Computed values

formula	method	result
bilayer with MgPSe3 on top of magnesium thioaluminate	HSE06 with r²SCAN's spin-orbit shift	calculated energy gap of MgAl2S4 3.02 eV; calculated energy gap of MgPSe3 3.04 eV
Mo0.75W0.25Te2 on PbI2	HSE06 with r²SCAN's spin-orbit shift	calculated energy gap of PbI2 2.54 eV; calculated energy gap of Mo0.75W0.25Te2 1.33 eV